{"formula": "AlRh2", "sg": "I4/mmm", "xc": "r²SCAN", "lowest zone-center optical phonon frequency (negative if imaginary) [cm-1]": 119.8}
{"formula": "MnCoPtNi", "sg": "Pmmm, orthorhombic", "xc": "PET-OMat-S (machine-learned potential)", "lowest zone-center optical phonon frequency (negative if imaginary) [cm-1]": 143.2}
{"formula": "YRu2Si2", "sg": "I4/mmm, tetragonal", "xc": "PBE", "lowest zone-center optical phonon frequency (negative if imaginary) [cm-1]": 136.0}
{"formula": "CrCoSeTe", "sg": "P3m1, trigonal", "xc": "MACE-MPA-0 (machine-learned potential)", "lowest zone-center optical phonon frequency (negative if imaginary) [cm-1]": 103.5}